Task: estimate the PBEsol on HSE06 geometries result for Ga replacing Sn in tetragonal rutile SnO2 (charge 0, spin 1/2, about C2v symmetry, nucleus: Sn with 6 O at 2.05 to 2.08 Å, 4.19 Å from the atom with the most spin, mean of 4 alike) (remark: the isotropic part lacks core polarization).
Answer: Fermi contact term of the ¹¹⁹Sn hyperfine interaction 24.1 MHz and anisotropic part (A∥ − a)/2 of the ¹¹⁹Sn hyperfine interaction -0.35 MHz